* Sc2NO in #166, point defect W(Sc), on 1 of 26 sublattice sites: PET-OMAD-S (machine-learned potential) substitution energy 4.37 eV
* BaSnO3 in C2/c: MACE-MPA-0+D3(BJ) (machine-learned potential) heat of formation -2.35 eV per atom